Calculated properties

| crystal | system | method | remark | result |
|---|---|---|---|---|
| gaseous ZrMeCl3⁺ | doublet, cation of: trichloro(methyl)zirconium | ωB97X-D3(BJ) | - | Hirshfeld charge on the Zr atom 0.80 e; Hirshfeld charge on the methyl ligand 0.36 e; Hirshfeld charge on each Cl atom -0.05 e; Hirshfeld spin population on the Zr atom 0.21; Hirshfeld spin population on the methyl ligand 0.78; Hirshfeld spin population on each Cl atom 0.00 |
| gaseous ZrOF2⁻ | doublet, anion of: difluorooxozirconium | ωB97X-D3(BJ) | - | Hirshfeld charge on the Zr atom 0.32 e; Hirshfeld charge on the O atom -0.59 e; Hirshfeld charge on each F atom -0.36 e; Hirshfeld spin population on the Zr atom 0.98; Hirshfeld spin population on the O atom 0.00; Hirshfeld spin population on each F atom 0.01 |
| gaseous ZrCl3(NEtMe)⁻ | doublet, anion of: trichloro(ethylmethylamido)zirconium | ωB97X-D3(BJ) | - | Hirshfeld charge on the Zr atom 0.36 e; least positive Hirshfeld charge on one Cl atom -0.37 e; most positive Hirshfeld charge on one Cl atom -0.36 e; Hirshfeld charge on the ethylmethylamido ligand -0.27 e; Hirshfeld spin population on the Zr atom 0.81; Hirshfeld spin population on each Cl atom 0.04 |
| gaseous Zr(NH2)4 | name: tetraamidozirconium | ωB97X-D3(BJ) | - | Hirshfeld charge on the Zr atom 0.77 e; Hirshfeld charge on each amido ligand -0.19 e |
| gaseous ZrCp(NMe2)3⁻ | doublet, anion of: (cyclopentadienyl)tris(dimethylamido)zirconium | ωB97X-D3(BJ) | the ion is at best metastable | Hirshfeld charge on the Zr atom 0.51 e; Hirshfeld charge on the cyclopentadienyl ligand -0.38 e; Hirshfeld charge on each dimethylamido ligand -0.38 e; Hirshfeld spin population on the Zr atom 0.66; Hirshfeld spin population on the cyclopentadienyl ligand 0.19; Hirshfeld spin population on each dimethylamido ligand 0.06 |
| gaseous Zr(OiPr)3 | name: triisopropoxozirconium | ωB97X-D3(BJ) | - | Hirshfeld charge on the Zr atom 0.63 e; Hirshfeld charge on each isopropoxo ligand -0.21 e; Hirshfeld spin population on the Zr atom 0.95; Hirshfeld spin population on each isopropoxo ligand 0.02 |
| gaseous ZrCpBr2 | name: dibromo(cyclopentadienyl)zirconium | ωB97X-D3(BJ) | - | Hirshfeld charge on the Zr atom 0.41 e; Hirshfeld charge on the cyclopentadienyl ligand 0.04 e; Hirshfeld charge on each Br atom -0.22 e; Hirshfeld spin population on the Zr atom 0.86; Hirshfeld spin population on the cyclopentadienyl ligand 0.11; Hirshfeld spin population on each Br atom 0.01 |
| gaseous Zr(NMe2)⁺ | triplet, rearranged, cation of: (dimethylamido)zirconium | ωB97X-D3(BJ) | - | Hirshfeld charge on the Zr atom 0.88 e; Hirshfeld spin population on the Zr atom 1.92 |
| gaseous ZrCpBr⁺ | doublet, cation of: bromo(cyclopentadienyl)zirconium | ωB97X-D3(BJ) | - | Hirshfeld charge on the Zr atom 0.89 e; Hirshfeld charge on the cyclopentadienyl ligand 0.23 e; Hirshfeld charge on the Br atom -0.12 e; Hirshfeld spin population on the Zr atom 0.87; Hirshfeld spin population on the cyclopentadienyl ligand 0.12; Hirshfeld spin population on the Br atom 0.01 |
| gaseous ZrCp2Cl2⁻ | doublet, anion of: dichlorobis(cyclopentadienyl)zirconium | ωB97X-D3(BJ) | - | Hirshfeld charge on the Zr atom 0.36 e; Hirshfeld charge on each cyclopentadienyl ligand -0.29 e; Hirshfeld charge on each Cl atom -0.39 e; Hirshfeld spin population on the Zr atom 0.63; lowest Hirshfeld spin population on one cyclopentadienyl ligand 0.13; highest Hirshfeld spin population on one cyclopentadienyl ligand 0.14 |
| gaseous ZrO | name: zirconium monoxide | ωB97X-D3(BJ) | a ground state's spin is unsure | Hirshfeld charge on the Zr atom 0.45 e; Hirshfeld charge on the O atom -0.45 e |
| gaseous Zr(OiPr)4⁻ | doublet, anion of: tetraisopropoxozirconium | ωB97X-D3(BJ) | the ion is at best metastable | Hirshfeld charge on the Zr atom 0.56 e; least positive Hirshfeld charge on one isopropoxo ligand -0.40 e; most positive Hirshfeld charge on one isopropoxo ligand -0.38 e; Hirshfeld spin population on the Zr atom 0.82; lowest Hirshfeld spin population on one isopropoxo ligand 0.04; highest Hirshfeld spin population on one isopropoxo ligand 0.05 |
| gaseous ZrHF⁻ | doublet, anion of: fluorohydridozirconium | ωB97X-D3(BJ) | - | Hirshfeld charge on the Zr atom -0.38 e; Hirshfeld charge on the H atom -0.27 e; Hirshfeld charge on the F atom -0.35 e; Hirshfeld spin population on the Zr atom 0.99; Hirshfeld spin population on the H atom 0.01; Hirshfeld spin population on the F atom 0.01 |
| gaseous ZrCpCl2⁺ | singlet, cation of: dichloro(cyclopentadienyl)zirconium | ωB97X-D3(BJ) | - | Hirshfeld charge on the Zr atom 0.85 e; Hirshfeld charge on the cyclopentadienyl ligand 0.35 e; Hirshfeld charge on each Cl atom -0.10 e |
| gaseous Zr(MeCp)2 | name: bis(methylcyclopentadienyl)zirconium | ωB97X-D3(BJ) | - | Hirshfeld charge on the Zr atom 0.27 e; Hirshfeld charge on each methylcyclopentadienyl ligand -0.14 e; Hirshfeld spin population on the Zr atom 1.50; Hirshfeld spin population on each methylcyclopentadienyl ligand 0.25 |
| gaseous ZrCl3(NCO)⁻ | doublet, anion of: trichloro(isocyanato)zirconium | ωB97X-D3(BJ) | - | Hirshfeld charge on the Zr atom 0.45 e; Hirshfeld charge on each Cl atom -0.33 e; Hirshfeld charge on the isocyanato ligand -0.46 e; Hirshfeld spin population on the Zr atom 0.82; Hirshfeld spin population on each Cl atom 0.04; Hirshfeld spin population on the isocyanato ligand 0.06 |
| gaseous Zr(CF3)(OMe)3⁺ | doublet, rearranged, cation of: trimethoxo(trifluoromethyl)zirconium | ωB97X-D3(BJ) | - | Hirshfeld charge on the Zr atom 0.83 e; Hirshfeld spin population on the Zr atom 0.01 |
| gaseous ZrF2(OH)⁺ | singlet, cation of: difluoro(hydroxo)zirconium | ωB97X-D3(BJ) | - | Hirshfeld charge on the Zr atom 1.44 e; Hirshfeld charge on each F atom -0.20 e; Hirshfeld charge on the hydroxo ligand -0.05 e |
| gaseous ZrCl4(PH3)⁺ | doublet, cation of: tetrachloro(phosphine)zirconium | ωB97X-D3(BJ) | - | Hirshfeld charge on the Zr atom 0.65 e; least positive Hirshfeld charge on one Cl atom -0.08 e; most positive Hirshfeld charge on one Cl atom -0.03 e; Hirshfeld charge on the phosphine ligand 0.61 e; Hirshfeld spin population on the Zr atom 0.02; lowest Hirshfeld spin population on one Cl atom 0.00 |
| gaseous ZrOI⁻ | singlet, anion of: iodooxozirconium | ωB97X-D3(BJ) | - | Hirshfeld charge on the Zr atom -0.09 e; Hirshfeld charge on the O atom -0.54 e; Hirshfeld charge on the I atom -0.37 e |
| gaseous ZrF2(OH)2⁻ | doublet, anion of: difluorodihydroxozirconium | ωB97X-D3(BJ) | the ion is at best metastable | Hirshfeld charge on the Zr atom 0.41 e; Hirshfeld charge on each F atom -0.37 e; Hirshfeld charge on each hydroxo ligand -0.33 e; Hirshfeld spin population on the Zr atom 0.89; Hirshfeld spin population on each F atom 0.03; Hirshfeld spin population on each hydroxo ligand 0.03 |